[r²SCAN+rVV10] wurtzite GaN, 180° domain wall, (21-30) wall plane, an IDB* with a kink every 2½ cells, whose step moves those kinks, at -2% biaxial strain across the polar axis (remark: not checked against measurements; small changes of the gap are unreliable): theoretical band gap (of a single domain, on the supercell's k-mesh) = 2.44 eV, theoretical band gap (with the walls, on the supercell's k-mesh) = 2.51 eV, valence band edge relative to a single domain's = -0.02 eV, conduction band edge relative to a single domain's = 0.05 eV
[LAK on r²SCAN geometries] melt-quenched amorphous InGaZnO4 (quench rate 3 K/ps), O atom (bonded to 1 In and 2 Ga; 3.82 Å from the defect) at an O vacancy holding two H (charge +2; as one H on metal and a hydroxyl; the missing O was bonded to 2 In and 1 Zn; nearest metals In at 2.1 Å, Zn at 2.1 Å, In at 2.2 Å, Ga at 2.9 Å and Zn at 3.4 Å) (remark: such values missed their lab check; a learned potential made the glass): quadrupole coupling C_Q of ¹⁷O = 4.46 MHz